Simulation summary

A (110) slab of ZrSiO₄ (space group I4₁/amd, No. 141) (4.7 Å thick layer) was studied in MACE-MPA-0 (machine-learned potential), where its surface energy equals 1.13 J/m^2.
A (110) slab of NbHfC₂ (space group P4/mmm, No. 123) (4.5 Å thick layer) was studied in DFT (LDA) (remark: doubtful: it includes the strain energy of another functional's geometry), where its surface energy equals 2.12 J/m^2.
A (100) slab of Al₃In₂P₅ (space group Imm2, No. 44) (4.0 Å thick layer) was studied in DFT (PBE) (remark: doubtful: it includes the strain energy of another functional's geometry), where its surface energy equals 0.61 J/m^2.
A (100) slab of GaSb (space group I4̄m2, No. 119) (10.9 Å thick layer) was studied in DFT (LDA) (remark: doubtful: it includes the strain energy of another functional's geometry), where its surface energy equals 0.58 J/m^2.
Within rigid-ion Morse (force field), a (110) slab of ZnMg₄O₅ (space group I4/mmm, No. 139) (4.2 Å thick layer) is found to have a surface energy of 1.07 J/m^2.
Within WC, a (101) slab of θ-CuAl₂ (space group I4/mcm, No. 140) (9.5 Å thick layer) (remark: doubtful: it includes the strain energy of another functional's geometry) is found to have a surface energy of 1.30 J/m^2.
Within PET-MAD-S 1.6+D3(BJ) (machine-learned potential), the (11-20) surface of wurtzite InN (space group P63mc) (3.5 Å film) is found to have a surface energy of 1.43 J/m^2.
Within DFT (r2SCAN), a (100) slab of TiLiO₂ (space group I4₁/amd, No. 141) (10.2 Å thick layer) is found to have a surface energy of 1.18 J/m^2.